Calculated properties

| Compound | Case | Functional | Remark | Mean initial-state O 1s binding-energy shift (relative to the same atoms without the defect) [eV] |
|---|---|---|---|---|
| amorphous 1:3:6 indium-gallium-zinc oxide | 11 non-hydroxyl O atoms (those within 4 Å of the defect) at interstitial H (charge -1; as a hydroxyl; nearest metals Zn at 2.3 Å, Zn at 2.5 Å, Ga at 2.6 Å, Ga at 2.6 Å and Zn at 2.7 Å) | r2SCAN | not checked against measurements; a learned potential made the glass; it may ionize in a larger cell; metals trap two of the electrons, and in HSE06 such forms are almost never as stable as charge +1; without the cell's charged background, about 0.2 eV higher per unit of positive charge | -0.11 |